DFT results

MgVN$_2$ [R$\bar{3}$m], alternating spin-up and spin-down (0001) planes
functional: HISS
remark: doubtful: it includes the strain energy of another functional's geometry
energy relative to the ferromagnetically initialized configuration: -0.93 meV per V atom

TiAl3-type VPt$_3$, alternating spin-up and spin-down (110) planes
functional: r2SCAN
remark: doubtful: it includes the strain energy of another functional's geometry
energy relative to the ferromagnetically initialized configuration: -19.90 meV per V atom